1. (NH$_{4}$)$_{4}$(UO$_{2}$)$_{2}$(C$_{2}$O$_{4}$)$_{3}$(SCN)$_{2}$·2H$_{2}$O (P-1, #2): r2SCAN+rVV10 per-atom electron population of the occupied S(3p) states 4.2, occupied S 3p band center relative to the valence band maximum -1.42 eV
2. cesium rubidium indium chloride (Cs$_{2}$Rb$_{3}$InCl$_{6}$) (C2/m, #12): r2SCAN+rVV10 per-atom electron population of the occupied Cs(5p) states 6.0, occupied Cs 5p band center relative to the valence band maximum -7.07 eV, per-atom electron population of the occupied Rb(4p) states 6.0, occupied Rb 4p band center relative to the valence band maximum -9.51 eV, per-atom electron population of the occupied In(5s) states 1.9, occupied In 5s band center relative to the valence band maximum -1.92 eV
3. CaRhBi$_{2}$ intermetallic (P4/nmm, #129): r2SCAN+rVV10 per-atom electron population of the occupied Rh(4d) states 8.5, centre of gravity of the occupied Rh 4d states with respect to the Fermi energy -2.50 eV, per-atom electron population of the occupied Bi(6s) states 1.8, centre of gravity of the occupied Bi 6s states with respect to the Fermi energy -11.15 eV, per-atom electron population of the occupied Bi(6p) states 3.6, centre of gravity of the occupied Bi 6p states with respect to the Fermi energy -2.90 eV
4. Y$_{2}$B$_{3}$C$_{2}$ (Cmmm, #65): r2SCAN meta-GGA per-atom electron population of the occupied Y(4d) states 1.9, centre of gravity of the occupied Y 4d states with respect to the Fermi energy -3.37 eV, per-atom electron population of the occupied B(2p) states 2.4, centre of gravity of the occupied B 2p states with respect to the Fermi energy -4.90 eV, per-atom electron population of the occupied C(2p) states 3.4, centre of gravity of the occupied C 2p states with respect to the Fermi energy -4.69 eV
5. Ba2MgAs2 (P21/c): r2SCAN+rVV10 per-atom electron population of the occupied Ba(5p) states 6.0, occupied Ba 5p band center relative to the valence band maximum -13.04 eV, per-atom electron population of the occupied As(4s) states 1.8, occupied As 4s band center relative to the valence band maximum -9.15 eV, per-atom electron population of the occupied As(4p) states 5.0, occupied As 4p band center relative to the valence band maximum -1.10 eV
6. C$_{20}$H$_{20}$N$_{4}$ (P-1, #2): r2SCAN+rVV10 per-atom electron population of the occupied C(2p) states 2.8, occupied C 2p band center relative to the valence band maximum -5.30 eV, per-atom electron population of the occupied H(1s) states 0.7, occupied H 1s band center relative to the valence band maximum -5.72 eV, per-atom electron population of the occupied N(2p) states 3.5, occupied N 2p band center relative to the valence band maximum -3.74 eV
7. RbLi2(OH)3 (P21/m): r2SCAN meta-GGA per-atom electron population of the occupied Rb(4p) states 5.9, occupied Rb 4p band center relative to the valence band maximum -8.84 eV, per-atom electron population of the occupied O(2p) states 5.3, occupied O 2p band center relative to the valence band maximum -1.57 eV, per-atom electron population of the occupied H(1s) states 0.3, occupied H 1s band center relative to the valence band maximum -4.48 eV
8. RhPtCu6 (P4/mmm): r2SCAN meta-GGA per-atom electron population of the occupied Rh(4d) states 8.6, centre of gravity of the occupied Rh 4d states with respect to the Fermi energy -2.13 eV, per-atom electron population of the occupied Pt(5d) states 9.3, centre of gravity of the occupied Pt 5d states with respect to the Fermi energy -3.20 eV, per-atom electron population of the occupied Cu(3d) states 9.8, centre of gravity of the occupied Cu 3d states with respect to the Fermi energy -2.56 eV
9. ErFe6Ge6 (P6/mmm): r2SCAN meta-GGA per-atom electron population of the occupied Er(5d) states 2.6, centre of gravity of the occupied Er 5d states with respect to the Fermi energy -3.55 eV, per-atom electron population of the occupied Fe(3d) states 6.8, centre of gravity of the occupied Fe 3d states with respect to the Fermi energy -2.94 eV, per-atom electron population of the occupied Ge(4s) states 1.4, centre of gravity of the occupied Ge 4s states with respect to the Fermi energy -9.37 eV
10. copper rhodium selenide (CuRhSe$_{2}$) (P2$_{1}$/m, #11): r2SCAN meta-GGA per-atom electron population of the occupied Cu(3d) states 9.7, occupied Cu 3d band center relative to the valence band maximum -2.22 eV, per-atom electron population of the occupied Rh(4d) states 8.0, occupied Rh 4d band center relative to the valence band maximum -2.50 eV, per-atom electron population of the occupied Se(4p) states 4.4, occupied Se 4p band center relative to the valence band maximum -3.61 eV
11. PtAuZn$_{2}$ intermetallic (P4/mmm, #123): r2SCAN meta-GGA per-atom electron population of the occupied Pt(5d) states 9.3, centre of gravity of the occupied Pt 5d states with respect to the Fermi energy -3.73 eV, per-atom electron population of the occupied Au(5d) states 9.8, centre of gravity of the occupied Au 5d states with respect to the Fermi energy -5.26 eV, per-atom electron population of the occupied Zn(3d) states 10, centre of gravity of the occupied Zn 3d states with respect to the Fermi energy -7.81 eV
12. Ti2TaSe6 (P-31m): r2SCAN+rVV10 per-atom electron population of the occupied Ti(3d) states 2.7, centre of gravity of the occupied Ti 3d states with respect to the Fermi energy -3.01 eV, per-atom electron population of the occupied Ta(5d) states 3.7, per-atom electron population of the occupied Se(4p) states 4.4, centre of gravity of the occupied Se 4p states with respect to the Fermi energy -3.37 eV
13. C$_{15}$H$_{16}$N$_{2}$O$_{4}$S (P-1, #2): r2SCAN+rVV10 per-atom electron population of the occupied N(2p) states 3.6, occupied N 2p band center relative to the valence band maximum -5.87 eV, per-atom electron population of the occupied S(3p) states 4.4, occupied S 3p band center relative to the valence band maximum -1.12 eV
14. Ti$_{2}$CuGa$_{2}$ intermetallic (P4/mbm, #127): r2SCAN meta-GGA per-atom electron population of the occupied Ga(4p) states 2.6, centre of gravity of the occupied Ga 4p states with respect to the Fermi energy -3.13 eV
15. hafnium zirconium tantalum nitride (Hf$_{2}$ZrTaN) (P4/mmm, #123): r2SCAN meta-GGA per-atom electron population of the occupied N(2p) states 4.1, centre of gravity of the occupied N 2p states with respect to the Fermi energy -4.93 eV
16. manganese platinum boride (Mn$_{2}$Pt$_{6}$B) (Fm-3m, #225): r2SCAN meta-GGA per-atom electron population of the occupied Mn(3d) states 5.4, centre of gravity of the occupied Mn 3d states with respect to the Fermi energy -3.09 eV, per-atom electron population of the occupied Pt(5d) states 9.0, centre of gravity of the occupied Pt 5d states with respect to the Fermi energy -3.47 eV, per-atom electron population of the occupied B(2p) states 2.6, centre of gravity of the occupied B 2p states with respect to the Fermi energy -6.00 eV